Calculated properties

Within DD-PBE0 on HSE06 geometries, a vacancy–Ge defect pair (V_Si–Ge_Si) in diamond cubic silicon [#227] (charge -1, spin 3/2, about C3v symmetry, nucleus: Si with 4 Si at 2.36 to 2.37 Å, 2.36 Å from the atom with the most spin, mean of 6 alike) (remark: the ground state is unsure; the isotropic part lacks core polarization) is found to have an isotropic ²⁹Si hyperfine coupling a of -3.65 MHz and an axial ²⁹Si hyperfine coupling b (A∥ = a + 2b) of -1.32 MHz.